At the r²SCAN level, an O atom (bonded to 1 In and 2 Zn; 3.10 Å from the defect) at interstitial H (charge +1; as a hydroxyl; nearest metals Zn at 2.4 Å, Zn at 2.5 Å, Zn at 2.5 Å, In at 2.7 Å and Ga at 2.9 Å) in InGaZnO4 in the amorphous state (remark: not checked against measurements; a learned potential made the glass; without the cell's charged background, about 0.2 eV higher per unit of positive charge; with the core hole its sign may differ) shows an O 1s XPS binding energy shift (initial-state approximation) referenced to the mean of all O sites in the defect-free film of -0.60 eV and an initial-state oxygen 1s core-electron binding energy minus that of the same atom without the defect of 0.09 eV.

According to r²SCAN, an O atom (bonded to 1 In and 3 Zn; 3.41 Å from the defect) at an O vacancy (charge +2; the missing O was bonded to 1 In and 3 Zn; nearest metals Zn at 2.0 Å, Zn at 2.3 Å, In at 2.4 Å, Zn at 2.6 Å and Zn at 3.3 Å) in amorphous In-Ga-Zn oxide (In:Ga:Zn = 1:1:4) (remark: not checked against measurements; a learned potential made the glass; without the cell's charged background, about 0.2 eV higher per unit of positive charge; with the core hole its sign may differ) has an O 1s XPS binding energy shift (initial-state approximation) referenced to the mean of all O sites in the defect-free film of 0.17 eV and an initial-state oxygen 1s core-electron binding energy minus that of the same atom without the defect of -0.06 eV.

According to r²SCAN, an O atom (of a hydroxyl; neighbours In at 2.14 Å (which has 5 O), In at 2.22 Å (6 O); H at 0.974 Å; 0.97 Å from the defect) at interstitial H (charge -1; as a hydroxyl; nearest metals In at 2.6 Å, In at 2.7 Å, In at 3.0 Å, Zn at 3.0 Å and In at 3.2 Å) in non-crystalline In–Ga–Zn oxide with [In]:[Ga]:[Zn] = 4:2:3 (remark: not checked against measurements; a learned potential made the glass; metals trap two of the electrons, and in HSE06 such forms are almost never as stable as charge +1; without the cell's charged background, about 0.2 eV higher per unit of positive charge; with the core hole its sign may differ) has an O 1s XPS binding energy shift (initial-state approximation) referenced to the mean of all O sites in the defect-free film of 0.50 eV and an initial-state oxygen 1s core-electron binding energy minus that of the same atom without the defect of 1.10 eV.

According to r²SCAN, an O atom (bonded to 4 In; 1.66 Å from the defect) at interstitial H (charge +1; as a hydroxyl; nearest metals Zn at 2.4 Å, In at 2.5 Å, Zn at 2.6 Å, In at 2.6 Å and In at 2.7 Å) in a-InZnO (In:Zn = 1:1) (remark: not checked against measurements; a learned potential made the glass; without the cell's charged background, about 0.2 eV higher per unit of positive charge; with the core hole its sign may differ) has an O 1s XPS binding energy shift (initial-state approximation) referenced to the mean of all O sites in the defect-free film of -0.13 eV and an initial-state oxygen 1s core-electron binding energy minus that of the same atom without the defect of 0.03 eV.

According to r²SCAN, an O atom (bonded to 4 In; 2.92 Å from the defect) at an O vacancy holding one H (charge -1; as H on metal; the missing O was bonded to 1 In and 2 Ga; nearest metals Zn at 1.7 Å, In at 1.8 Å, In at 2.3 Å, In at 2.4 Å and Ga at 3.5 Å) in non-crystalline In–Ga–Zn oxide with [In]:[Ga]:[Zn] = 4:1:1 (remark: not checked against measurements; a learned potential made the glass; metals trap two of the electrons, and in HSE06 such forms are almost never as stable as charge +1; without the cell's charged background, about 0.2 eV higher per unit of positive charge; with the core hole its sign may differ) has an O 1s XPS binding energy shift (initial-state approximation) referenced to the mean of all O sites in the defect-free film of 0.10 eV and an initial-state oxygen 1s core-electron binding energy minus that of the same atom without the defect of -0.08 eV.

According to r²SCAN, an O atom (bonded to 1 In and 3 Zn; 3.73 Å from the defect) at an O vacancy holding two H (charge +2; as one H on metal and a hydroxyl; the missing O was bonded to 2 Ga and 1 Zn; nearest metals Ga at 1.7 Å, Zn at 1.9 Å, Ga at 2.5 Å, Ga at 3.1 Å and In at 3.5 Å) in non-crystalline In–Ga–Zn oxide with [In]:[Ga]:[Zn] = 1:3:2 (remark: not checked against measurements; a learned potential made the glass; without the cell's charged background, about 0.2 eV higher per unit of positive charge; with the core hole its sign may differ) has an O 1s XPS binding energy shift (initial-state approximation) referenced to the mean of all O sites in the defect-free film of 0.18 eV and an initial-state oxygen 1s core-electron binding energy minus that of the same atom without the defect of 0.44 eV.

At the r²SCAN level, an O atom (bonded to 2 In and 1 Ga; 3.28 Å from the defect) at an O vacancy holding one H (charge -1; as H on metal; the missing O was bonded to 2 In and 2 Zn; nearest metals Ga at 1.6 Å, In at 1.6 Å, Zn at 2.1 Å, Ga at 3.2 Å and Zn at 3.4 Å) in non-crystalline In–Ga–Zn oxide with [In]:[Ga]:[Zn] = 3:1:1 (remark: not checked against measurements; a learned potential made the glass; it may ionize in a larger cell; metals trap two of the electrons, and in HSE06 such forms are almost never as stable as charge +1; without the cell's charged background, about 0.2 eV higher per unit of positive charge; with the core hole its sign may differ) shows an O 1s XPS binding energy shift (initial-state approximation) referenced to the mean of all O sites in the defect-free film of -0.23 eV and an initial-state oxygen 1s core-electron binding energy minus that of the same atom without the defect of -0.20 eV.

At the r²SCAN level, an O atom (bonded to 2 In and 1 Zn; 2.87 Å from the defect) at an O vacancy (charge 0; the missing O was bonded to 3 In; nearest metals In at 2.0 Å, In at 2.1 Å, In at 2.3 Å, In at 2.9 Å and Zn at 3.2 Å) in non-crystalline In–Ga–Zn oxide with [In]:[Ga]:[Zn] = 10:1:1 (remark: not checked against measurements; a learned potential made the glass; it may ionize in a larger cell; with the core hole its sign may differ) shows an O 1s XPS binding energy shift (initial-state approximation) referenced to the mean of all O sites in the defect-free film of -0.16 eV and an initial-state oxygen 1s core-electron binding energy minus that of the same atom without the defect of 0.16 eV.

According to r²SCAN, an O atom (bonded to 2 Ga and 1 Zn; 2.79 Å from the defect) at an O vacancy holding two H (charge 0; as two H on metals; the missing O was bonded to 1 Ga and 3 Zn; nearest metals Zn at 2.0 Å, Zn at 2.1 Å, Ga at 2.6 Å, Zn at 2.8 Å and Zn at 3.3 Å) in amorphous In-Ga-Zn oxide (In:Ga:Zn = 1:3:6) (remark: not checked against measurements; a learned potential made the glass; with the core hole its sign may differ) has an O 1s XPS binding energy shift (initial-state approximation) referenced to the mean of all O sites in the defect-free film of 0.50 eV and an initial-state oxygen 1s core-electron binding energy minus that of the same atom without the defect of 0.20 eV.

According to r²SCAN, an O atom (bonded to 1 Ga and 2 Zn; 2.46 Å from the defect) at interstitial H (charge -1; as H on metal; nearest metals Zn at 1.7 Å, Zn at 1.9 Å, In at 2.2 Å, Zn at 2.7 Å and Ga at 3.5 Å) in non-crystalline In–Ga–Zn oxide with [In]:[Ga]:[Zn] = 1:1:2 (remark: not checked against measurements; a learned potential made the glass; usually not the lowest form at this charge; without the cell's charged background, about 0.2 eV higher per unit of positive charge; with the core hole its sign may differ) has an O 1s XPS binding energy shift (initial-state approximation) referenced to the mean of all O sites in the defect-free film of -0.29 eV and an initial-state oxygen 1s core-electron binding energy minus that of the same atom without the defect of -0.18 eV.

At the r²SCAN level, an O atom (bonded to 4 Zn; 3.76 Å from the defect) at interstitial H (charge -1; as a hydroxyl; nearest metals Zn at 2.4 Å, Zn at 2.4 Å, Zn at 2.6 Å, Zn at 2.6 Å and Zn at 3.3 Å) in amorphous Ga-Zn oxide (Ga:Zn = 1:5) (remark: not checked against measurements; a learned potential made the glass; it may ionize in a larger cell; metals trap two of the electrons, and in HSE06 such forms are almost never as stable as charge +1; includes a lasting rearrangement of the glass; without the cell's charged background, about 0.2 eV higher per unit of positive charge; with the core hole its sign may differ) shows an O 1s XPS binding energy shift (initial-state approximation) referenced to the mean of all O sites in the defect-free film of -0.09 eV and an initial-state oxygen 1s core-electron binding energy minus that of the same atom without the defect of -0.14 eV.

At the r²SCAN level, an O atom (bonded to 2 Ga and 1 Zn; 3.96 Å from the defect) at an O vacancy (charge 0; the missing O was bonded to 3 Ga; nearest metals Ga at 1.5 Å, Ga at 1.7 Å, Ga at 2.7 Å, Zn at 3.1 Å and Zn at 3.2 Å) in a-GaZnO (Ga:Zn = 1:1) (remark: not checked against measurements; a learned potential made the glass; with the core hole its sign may differ) shows an O 1s XPS binding energy shift (initial-state approximation) referenced to the mean of all O sites in the defect-free film of -0.34 eV and an initial-state oxygen 1s core-electron binding energy minus that of the same atom without the defect of -0.09 eV.

At the r²SCAN level, an O atom (bonded to 3 Ga; 3.35 Å from the defect) at an O vacancy holding two H (charge +2; as one H on metal and a hydroxyl; the missing O was bonded to 3 Ga; nearest metals Ga at 1.8 Å, Ga at 1.9 Å, Ga at 2.4 Å, Ga at 3.1 Å and Ga at 3.5 Å) in amorphous Ga2O3 (remark: not checked against measurements; a learned potential made the glass; without the cell's charged background, about 0.2 eV higher per unit of positive charge; with the core hole its sign may differ) shows an O 1s XPS binding energy shift (initial-state approximation) referenced to the mean of all O sites in the defect-free film of 0.10 eV and an initial-state oxygen 1s core-electron binding energy minus that of the same atom without the defect of -0.05 eV.

According to r²SCAN, an O atom (bonded to 1 In, 2 Ga and 1 Zn; 2.55 Å from the defect) at an O vacancy holding two H (charge 0; as two H on metals; the missing O was bonded to 3 In; nearest metals In at 2.1 Å, In at 2.1 Å, In at 2.1 Å, Ga at 3.2 Å and Zn at 3.7 Å) in non-crystalline In–Ga–Zn oxide with [In]:[Ga]:[Zn] = 1:2:1 (remark: not checked against measurements; a learned potential made the glass; with the core hole its sign may differ) has an O 1s XPS binding energy shift (initial-state approximation) referenced to the mean of all O sites in the defect-free film of 0.33 eV and an initial-state oxygen 1s core-electron binding energy minus that of the same atom without the defect of -0.31 eV.

According to r²SCAN, an O atom (bonded to 4 Ga; 3.05 Å from the defect) at an O vacancy holding two H (charge +2; as one H on metal and a hydroxyl; the missing O was bonded to 3 Ga; nearest metals Ga at 2.0 Å, Ga at 2.2 Å, Ga at 2.6 Å, Ga at 3.2 Å and Ga at 3.4 Å) in amorphous In-Ga oxide (In:Ga = 1:5) (remark: not checked against measurements; a learned potential made the glass; without the cell's charged background, about 0.2 eV higher per unit of positive charge; with the core hole its sign may differ) has an O 1s XPS binding energy shift (initial-state approximation) referenced to the mean of all O sites in the defect-free film of 0.26 eV and an initial-state oxygen 1s core-electron binding energy minus that of the same atom without the defect of 0.02 eV.

According to r²SCAN, an O atom (bonded to 2 In and 1 Zn; 2.68 Å from the defect) at interstitial H (charge -1; as a hydroxyl; nearest metals In at 2.6 Å, Zn at 2.6 Å, In at 2.7 Å, Zn at 2.7 Å and In at 2.8 Å) in non-crystalline In–Ga–Zn oxide with [In]:[Ga]:[Zn] = 5:1:6 (remark: not checked against measurements; a learned potential made the glass; the structure isn't a minimum in HSE06; it may ionize in a larger cell; metals trap two of the electrons, and in HSE06 such forms are almost never as stable as charge +1; without the cell's charged background, about 0.2 eV higher per unit of positive charge; with the core hole its sign may differ) has an O 1s XPS binding energy shift (initial-state approximation) referenced to the mean of all O sites in the defect-free film of -0.16 eV and an initial-state oxygen 1s core-electron binding energy minus that of the same atom without the defect of 0.04 eV.

At the r²SCAN level, an O atom (bonded to 2 In and 1 Ga; 3.61 Å from the defect) at interstitial H (charge -1; as a hydroxyl; nearest metals In at 2.6 Å, In at 2.8 Å, In at 2.8 Å, In at 2.9 Å and Ga at 3.0 Å) in a-InGaO (In:Ga = 3:1) (remark: not checked against measurements; a learned potential made the glass; the structure isn't a minimum in HSE06; it may ionize in a larger cell; metals trap two of the electrons, and in HSE06 such forms are almost never as stable as charge +1; includes a lasting rearrangement of the glass; without the cell's charged background, about 0.2 eV higher per unit of positive charge; with the core hole its sign may differ) shows an O 1s XPS binding energy shift (initial-state approximation) referenced to the mean of all O sites in the defect-free film of 0.16 eV and an initial-state oxygen 1s core-electron binding energy minus that of the same atom without the defect of -0.05 eV.

At the r²SCAN level, an O atom (bonded to 4 In; 3.20 Å from the defect) at an O vacancy (charge +2; the missing O was bonded to 4 In; nearest metals In at 2.2 Å, In at 2.5 Å, In at 2.9 Å, In at 3.0 Å and In at 3.6 Å) in In2O3 in the amorphous state (remark: not checked against measurements; a learned potential made the glass; without the cell's charged background, about 0.2 eV higher per unit of positive charge; with the core hole its sign may differ) shows an O 1s XPS binding energy shift (initial-state approximation) referenced to the mean of all O sites in the defect-free film of 0.88 eV and an initial-state oxygen 1s core-electron binding energy minus that of the same atom without the defect of 0.34 eV.

At the r²SCAN level, an O atom (bonded to 3 In and 1 Ga; 3.01 Å from the defect) at an O vacancy holding two H (charge +2; as one H on metal and a hydroxyl; the missing O was bonded to 3 In and 1 Ga; nearest metals In at 2.1 Å, Ga at 2.1 Å, In at 2.4 Å, In at 2.6 Å and In at 3.3 Å) in amorphous In-Ga oxide (In:Ga = 2:1) (remark: not checked against measurements; a learned potential made the glass; without the cell's charged background, about 0.2 eV higher per unit of positive charge; with the core hole its sign may differ) shows an O 1s XPS binding energy shift (initial-state approximation) referenced to the mean of all O sites in the defect-free film of 0.37 eV and an initial-state oxygen 1s core-electron binding energy minus that of the same atom without the defect of 0.03 eV.

At the r²SCAN level, an O atom (bonded to 1 Ga and 3 Zn; 3.37 Å from the defect) at interstitial H (charge +1; as a hydroxyl; nearest metals Ga at 2.3 Å, In at 2.4 Å, Ga at 2.5 Å, Ga at 2.8 Å and In at 3.0 Å) in amorphous In-Ga-Zn oxide (In:Ga:Zn = 2:1:1) (remark: not checked against measurements; a learned potential made the glass; without the cell's charged background, about 0.2 eV higher per unit of positive charge; with the core hole its sign may differ) shows an O 1s XPS binding energy shift (initial-state approximation) referenced to the mean of all O sites in the defect-free film of 0.59 eV and an initial-state oxygen 1s core-electron binding energy minus that of the same atom without the defect of 0.06 eV.

According to r²SCAN, an O atom (bonded to 1 In and 3 Zn; 3.25 Å from the defect) at interstitial H (charge -1; as H on metal; nearest metals Zn at 1.7 Å, Zn at 1.8 Å, Zn at 2.5 Å, Zn at 2.6 Å and Zn at 3.0 Å) in a-InZnO (In:Zn = 1:3) (remark: not checked against measurements; a learned potential made the glass; usually not the lowest form at this charge; includes a lasting rearrangement of the glass; without the cell's charged background, about 0.2 eV higher per unit of positive charge; with the core hole its sign may differ) has an O 1s XPS binding energy shift (initial-state approximation) referenced to the mean of all O sites in the defect-free film of 0.27 eV and an initial-state oxygen 1s core-electron binding energy minus that of the same atom without the defect of -0.17 eV.

At the r²SCAN level, an O atom (bonded to 3 Ga; 2.40 Å from the defect) at an O vacancy holding two H (charge +2; as one H on metal and a hydroxyl; the missing O was bonded to 4 Ga; nearest metals Ga at 1.8 Å, Ga at 2.0 Å, Ga at 2.2 Å, Ga at 2.2 Å and Ga at 3.3 Å) in a-InGaO (In:Ga = 1:2) (remark: not checked against measurements; a learned potential made the glass; without the cell's charged background, about 0.2 eV higher per unit of positive charge; with the core hole its sign may differ) shows an O 1s XPS binding energy shift (initial-state approximation) referenced to the mean of all O sites in the defect-free film of 0.22 eV and an initial-state oxygen 1s core-electron binding energy minus that of the same atom without the defect of 0.14 eV.

According to r²SCAN, an O atom (bonded to 2 In and 1 Zn; 3.54 Å from the defect) at an O vacancy (charge 0; the missing O was bonded to 2 In and 2 Zn; nearest metals Zn at 1.7 Å, In at 2.0 Å, Zn at 2.3 Å, In at 2.5 Å and In at 3.2 Å) in non-crystalline In–Ga–Zn oxide with [In]:[Ga]:[Zn] = 3:1:2 (remark: not checked against measurements; a learned potential made the glass; it may ionize in a larger cell; with the core hole its sign may differ) has an O 1s XPS binding energy shift (initial-state approximation) referenced to the mean of all O sites in the defect-free film of 0.05 eV and an initial-state oxygen 1s core-electron binding energy minus that of the same atom without the defect of 0.16 eV.

According to r²SCAN, an O atom (bonded to 1 In and 3 Zn; 3.55 Å from the defect) at an O vacancy (charge 0; the missing O was bonded to 1 In and 3 Zn; nearest metals In at 1.9 Å, Zn at 2.0 Å, Zn at 2.5 Å, Zn at 2.6 Å and Zn at 3.3 Å) in a-InZnO (In:Zn = 1:2) (remark: not checked against measurements; a learned potential made the glass; the structure isn't a minimum in HSE06; includes a lasting rearrangement of the glass; with the core hole its sign may differ) has an O 1s XPS binding energy shift (initial-state approximation) referenced to the mean of all O sites in the defect-free film of 0.13 eV and an initial-state oxygen 1s core-electron binding energy minus that of the same atom without the defect of -0.35 eV.